DFT results

[r²SCAN+rVV10] cubic ordered Zr0.25Ti0.75N (Pm-3m, no. 221), vanadium at the Zr position, 1 in 4: N(E) within ~0.4 eV of E_F = 0.425 states/eV per atom